Computed values

the lithium zinc vanadium fluoride LiZnVF₆ [P4₂nm] was studied in PBE+U, where its net spin moment equals 0.22 μ_B/atom.
the Sc-Zr-Cu compound ScZrCu₂ [Pm] was studied in GGA-PBEsol, where its average volume per atom equals 16.8 Å³/atom.
Within PW91, the Pd-Ni compound PdNi₃ [Cmmm] is found to have a DOS near EF (about ±0.2 eV) of 1.612 states/eV per atom, an average band velocity magnitude at EF of 2.457 10⁵ m/s, a spin polarization ratio near the Fermi energy of -80.22 % and a maximum atom-resolved spin moment of 0.725 μ_B.
the barium zirconium oxide BaZrO₂ [R3m] (-2% uniaxial strain parallel to [0001]) was studied in rev-vdW-DF2, where its average band velocity magnitude at EF equals 1.992 10⁵ m/s, its strain energy per atom equals 2.440 meV per atom and its uniaxial stress (tension positive) equals -1.740 GPa.
the magnesium zinc telluride MgZn₂Te₃ [P3m1] was studied in HSE06@PBE, where its calculated Eg^dir equals 1.970 eV.
Within MACE-MPA-0 (machine-learned potential), the iridium hafnium niobium oxide IrHf₂NbO₈ [Cmm2] is found to have an average volume per atom of 12.3 Å³/atom.
ordered Ge₀.₅Si₀.₅O₂ [P2/c] (ε_biax = +1% in the (001) plane) was studied in GGA-PBE, where its CBM effective mass equals 0.30 mₑ.
GaFe3O6 [R3] was studied in GGA-PBE (remark: doubtful), where its CBM effective mass equals 2.98 mₑ.
Within DFT-LDA, GdOBr [P4/nmm] (-3% biaxial strain in the (001) plane, other dimensions held) is found to have a net spin moment of 2.33 μ_B/atom.
Within GGA-PBE, InAlAsSb [Pmm2] (+3% biaxial strain in the (100) plane, other dimensions held) is found to have an average in-plane stress (tensile positive) of 2.990 GPa.
Within GGA-PBE, the titanium germanide TiGe [P6₃/mmc] is found to have a mass density of 4.611 g/cm^3, a mean nearest-neighbor separation of 2.533 Å, a lattice constant a of 4.448 Å, a length of lattice vector c of 5.065 Å and an average of the 4 shortest interatomic distances from the Ti site of 2.550 Å. Experimentally, TiGe (orthorhombic, Pmm2) has a density of 5.86 g/cm³.
A 2D sheet of strontium bismuth selenide SrBi₂Se₄ was studied in GGA-PBEsol, where its mean nearest-neighbor separation equals 2.938 Å, its vertical height h between the lowest and highest atoms equals 10.58 Å, its lattice constant a equals 4.192 Å and its average of the 6 shortest interatomic distances from the Sr site equals 3.051 Å.